According to HSE06, Si on Hf's site in HfO2 (space group Pca21) (charge -1, spin 1/2, about C1 symmetry, nucleus: O with 3 Hf at 2.07 to 2.19 Å, 2.55 Å from the atom with the most spin) (remark: the electron may be partly the host's own) has a ¹⁷O principal hyperfine coupling constant (smallest in magnitude) of -22.0 MHz, a principal component of A(¹⁷O) with the second-largest magnitude of -22.0 MHz, a ¹⁷O A-tensor eigenvalue of largest magnitude of -33.0 MHz and a core-polarization contribution to the ¹⁷O isotropic hyperfine coupling constant of 2.32 MHz.